Calculated properties

vacancy-compensated Si-doped zinc-blende Zn0.67Mg0.33O (Si on 2.08% and vacancies on 2.08% of cation sites), stress-free, one quasi-random Zn30Mg16SiO48 cell / r²SCAN (remark: not checked against measurements) / ΔE relative to wurtzite: 27.7 meV per formula unit
SiO2(101) (α-cristobalite, single SiOH: 4.9 nm⁻²), C atom (in C6H8Ir; bonded to H, 2 C and Ir; one of 4 alike) of the adsorbed product of the step O-H* + Ir(MeCp)(chd) → O-Ir(chd)* + MeCpH (chd = 1,3-cyclohexadiene), coverage 0.61 per nm² / PBEsol ΔSCF on r2SCAN+rVV10 geometries (remark: its lab check passed, but had no case like this; the product may have lower forms) / E_B(C 1s) (adsorbate-free surface E_vac = 0, calibrated to one experimental line): 290.80 eV
HfZrO4 in Pc, W on Hf's site next to Y on Zr's site, an ordered alloy, in its lowest form at each charge / HSE (remark: the supercell may bias an open shell's anisotropy; not checked against measurements) / thermodynamic transition level ε(0/-1) relative to the valence band maximum at a hydrostatic volumetric strain of -1.5%: 3.758 eV / thermodynamic transition level ε(0/-1) relative to the valence band maximum at a hydrostatic volumetric strain of +1.5%: 3.688 eV / thermodynamic transition level ε(0/-1) relative to the valence band maximum under -2% biaxial strain in the (001) plane: 3.776 eV / CTL (0/-1) referenced to the valence band edge at -1% strain, uniaxial loading along [100]: 3.698 eV / CTL (0/-1) referenced to the valence band edge at +1% strain, uniaxial loading along [100]: 3.736 eV
hydroxylated monoclinic HfO2(-111), with 2.3 terminal OH, 2.3 bridging OH and 2.3 H2O per nm², C atom (in C2H7N, which has no bond to the surface; bonded to 3 H and N; one of 2 alike) of reacted Hf(NMe2)4 (split into C6H19HfN3 (with H from the slab, on Hf and O) and C2H7N (with H from the slab, with no bond to the surface)), coverage 0.76 per nm² / r2SCAN+rVV10 (remark: other products may be lower) / smallest bonded C–H distance: 1.09 angstrom / length of the longest carbon–hydrogen bond: 1.10 angstrom / bond length d(C-N): 1.46 angstrom / vertical distance above the highest heavy atom of the adsorbate-free surface: 2.3 angstrom
reaction Ti(C6H6)2* → Ti(cyclo[CCHCHCHCHCH])(C6H6)* + H* on Si-terminated C54-TiSi2(111) precovered with 17.6 Ti per nm², 1.82 nm² cell / rev-vdW-DF2 (remark: this method missed its lab check on clean surfaces' barriers; the surface itself rearranges) / transition-state energy relative to the gas-phase reactant: -4.08 eV / transition-state energy relative to that on the clean surface, both referenced to the gas phase: -3.60 eV
Cu at the Σ3 (112)[1-10] symmetric tilt grain boundary in fcc Rh, substituting for Rh, 2.83 solute atoms per nm² / r2SCAN + Landauer transport (remark: this method missed its lab check on pure metals' clean boundaries; may not be converged) / increase in resistance-area product over the clean boundary: 0.078 fΩ m² / specific resistance: 0.446 fΩ m² / mean reflection coefficient for electrons: 50.8 % / conductance per area from the Landauer formula: 1.139 ×10¹⁵ S/m²
β polymorph of Ga2O3 (C2/m) with 6.3×10²⁰ vanadium atoms per cm³ in place of 1.67% of its gallium atoms, periodic array of neutral dopants, site beside 6 O, at the undoped r2SCAN lattice, no spin-orbit coupling / LAK on r2SCAN geometries (remark: not checked against measurements) / ratio of doped to pristine conduction band velocity where E_F would lie with one electron per dopant, corrected for the array's zone folding: 0.98 / unfolded CB spectral weight at E_F assuming 1 e⁻ per dopant: 98 % / V contribution to the conduction band at the energy reached by filling it with one electron per dopant: 0.9 % / contribution of the replaced host atom to the conduction band before doping, at the Fermi level for one electron per dopant: 0.9 %
reaction Al(N(CH3)2)(EtCp)* → Al(EtCp)* + N(CH3)2* on Al/Ir-terminated IrAl(110) / harmonic transition-state theory on RPBE//rev-vdW-DF2 (remark: an adsorbate's ring lies on the surface, and has nearly left its metal; the barrier may be far too high, as the path may not begin at the reactant's lowest pose) / log10 k_fwd (s⁻¹) at 200 °C: 3.6 / log10 k_fwd (s⁻¹) at 300 °C: 5.3 / log10 k_fwd (s⁻¹) at 400 °C: 6.5
α-Ga2O3, iridium replacing gallium (Ir_Ga), with the pure elements as reservoirs / r2SCAN with HSE06 band edges (remark: not checked against measurements) / formation energy (E_F = E_g/2): 3.89 eV / thermodynamically stable charge state at E_F = E_VBM + E_g/2: 1 e
GaN (0001) slab carrying 0.75 F per top Ga, ligand transfer F* + SiCl2(CH3)2 → Cl* + SiFCl(CH3)2, which hands Cl to a top Ga atom (originally bonded to 3 N and 3 F), 1.40 nm² cell / RPBE//r2SCAN+rVV10 (remark: not checked against measurements; the polar slab has an unscreened field) / ΔE (separated reactants → separated products, most stable surface structure found): -0.72 eV
2H-AlN, tungsten replacing aluminum (W_Al), net spin 2 μB at charge +1 and 3 μB at charge 0 / HISS (remark: the spin is unsure; the carrier changes its orbital on the way; such barriers missed their lab check, and real ones can be far lower) / activation barrier for capture of an electron at charge +1, Marcus model: 0.26 eV
4H-SiC in P63mc, S on C's site next to a vacancy of C, on the hexagonal site of C and the quasi-cubic site of C, net spin 0 μB at charge +2 and 1 μB at charge +1 / DD-r2SCAN (remark: from an extrapolated curve; such barriers missed their lab check, and real ones can be far lower) / electron capture barrier E_b (classical, CCD, initial charge state q = +2): 0.59 eV
amorphous mixed oxide of indium, gallium and zinc in the atomic proportions 1:4:1, In atom (with a share of the trapped electrons; neighbours O at 2.25, 2.30, 2.31, 2.40 and 2.64 Å; nearest metal Zn at 3.27 Å; 2.5 Å from the defect) at an O vacancy holding one H (charge -1; as H on metal; the missing O was bonded to 1 In, 1 Ga and 1 Zn; nearest metals Zn at 2.2 Å, Ga at 2.2 Å, In at 2.5 Å, Ga at 2.8 Å and Zn at 3.1 Å) / LAK on r2SCAN geometries (remark: such values missed their lab check, which had only other elements; a learned potential made the glass; it may ionize in a larger cell; metals trap two of the electrons, and in HSE06 such forms are almost never as stable as charge +1) / QCC C_Q for In-115: 166 MHz / η (EFG): 0.40
reaction chd* → cyclo[CH2CHCHCHCHCH]* + H* on Ir(111) precovered with 3.1 acac per nm², 1.61 nm² cell, acac: acetylacetonate, chd: 1,3-cyclohexadiene / harmonic transition-state theory on rev-vdW-DF2 (remark: this method missed its lab check on clean surfaces' barriers; the layer has a lower arrangement that the search missed; the layer rearranges into a higher form than its reference, and a lower one may exist; the search may have missed a lower arrangement of the layer; may be too fast, as any rise to the separated fragments isn't counted) / log10 k_fwd (s⁻¹) at 200 °C: 1.2 / log10 k_fwd (s⁻¹) at 300 °C: 2.7 / log10 k_fwd (s⁻¹) at 400 °C: 3.7 / log10(reaction probability per collision from the gas) at 300 °C, site blocking by the layer ignored: -10.1
reaction Al(CH3CH(CH2)CH3)3* → Al(CH3CH(CH2)CH3)2* + CH3CH(CH2)CH3* on Al/Ni-terminated NiAl(110) precovered with 1.2 iPr-amd per nm², 1.64 nm² cell, iPr-amd: N,N'-diisopropylacetamidinate / optB88-vdW//rev-vdW-DF2 (remark: the same calculation in rev-vdW-DF2 missed its lab check on clean surfaces' barriers; getting through the layer probably has a higher barrier; it binds differently on the clean surface) / transition-state energy relative to that on the clean surface, both referenced to the gas phase: 0.63 eV
α-Al2O3 in R-3c, Ge on Al's site next to Hf on Al's site, charge +1, spin 1/2, about C3 symmetry, nucleus: Al with 6 O at 1.83 to 1.98 Å, 3.4 Å from the atom with the most spin, mean of 3 alike / HSE (remark: this charge is never the stable one; the isotropic part lacks core polarization) / isotropic hyperfine parameter a for ²⁷Al: 4.95 MHz / ²⁷Al dipolar hyperfine coupling b (A_∥ = a_iso + 2b): 0.70 MHz
gaseous tricarbonyl(nitrosyl)cobalt (Co(CO)3(NO)), Co atom (bonded to N and 3 C), isolated molecule / all-electron r2SCAN ΔSCF on r2SCAN+rVV10 geometries (remark: less sure for a transition metal in a compound) / Co 2p3/2 core-electron binding-energy shift compared with Co bonded to 7 C in isolated gas-phase CoCp(CO)2: 1.24 eV
vitreous ZrSiO4, one Ar atom, at one cell's bottleneck, in a ring of 3 Zr, 4 Si and 7 O atoms, centred 1.46 Å from the nearest atom of the undisturbed glass, closest contact Ar to O 2.47 Å / rev-vdW-DF2 on r2SCAN+rVV10 geometries (remark: not checked against measurements; a learned potential made the glass; bonds of the glass change) / permeation activation energy E_P (maximum along the most favorable pathway through the glass, measured from the free gas): 3.08 eV / E_a for diffusion (highest transition state on the easiest route through the glass vs. the most stable site): 3.09 eV
amorphous GaZnO_x (Ga/Zn = 2/1), O atom (bonded to 2 Ga and 1 Zn; 2.98 Å from the defect) at an O vacancy (charge +2; the missing O was bonded to 2 Ga and 1 Zn; nearest metals Zn at 2.4 Å, Ga at 2.5 Å, Ga at 2.8 Å, Ga at 2.9 Å and Zn at 3.3 Å) / HSE06 on r2SCAN geometries (remark: such values missed their lab check; a learned potential made the glass) / ¹⁷O QCC (C_Q): 4.54 MHz
Ge(111), with one Br on each top Ge atom, etch step (*Ge)2GeBr2 + HCl(g) → (*Ge)GeBr2Cl + *GeH (HCl breaking the Ge-Ge back bond; once the site has reacted with 1 Br2), 1.25 nm² cell / r2SCAN+rVV10 (remark: this method missed its lab check on barriers; a barrierless path may exist; a higher saddle may lie on the way; an adsorbed atom starts beneath the surface; includes the strain of a crowded layer; other bonds change too; the path was followed in a higher electronic state; the saddle covers only a later part of the step) / reaction barrier with respect to the path's starting point: 1.00 eV / energy of the transition state relative to the isolated reactants: -0.84 eV
TiN in Fm-3m, Rh migration by the vacancy mechanism, on Ti's site, paired with a vacancy of Ti / optB86b-vdW on r2SCAN geometries (remark: not checked against measurements) / vacancy–solute binding energy, positive for attraction: 0.43 eV
c-Si, nitrogen-oxygen pair (N_Si–O_i), net spin 1 μB at charge 0 and 0 μB at charge -1 / DD-r2SCAN + one-dimensional multiphonon theory with HSE06 coupling (remark: such values missed their lab check badly, and real capture can be far faster) / direct non-radiative multiphonon capture cross-section for electrons at 300 K, defect initially in charge state 0: 3.8e-14 cm²
SiOCN (amorphous, 11 at% H, model formula Si40O40N18C10H14), reaction Si-O + H2S → Si-SH + H-O of one molecule with one Si-O bond, at the bond with the lowest transition state found / r2SCAN on r2SCAN+rVV10 geometries (remark: barely checked against measurements; the glass is a bond-switching model; probably about 0.2 eV too low, to judge by coupled cluster on molecules) / transition-state energy above the molecule's lowest state beside the bond: 1.56 eV
cubic diamond (C), vacancy-hydrogen pair (V_C–H_i), net spin 2 μB at charge -1 and 1 μB at charge -2 / HSE06 + one-dimensional multiphonon theory (remark: from an extrapolated curve; other routes probably dominate; such values missed their lab check badly, and real capture can be far faster) / direct non-radiative multiphonon capture cross-section for electrons at 300 K, defect initially in charge state -1: 8.9e-23 cm² / direct non-radiative multiphonon capture cross-section for electrons at 150 K, defect initially in charge state -1: 7.7e-24 cm² / direct non-radiative multiphonon capture cross-section for electrons at 450 K, defect initially in charge state -1: 4e-22 cm² / C_n (300 K, direct multiphonon capture, defect charge q = -1 before capture): 1.5e-15 cm³/s / E_σ for electron capture near 300 K, initial charge state q = -1: 0.09 eV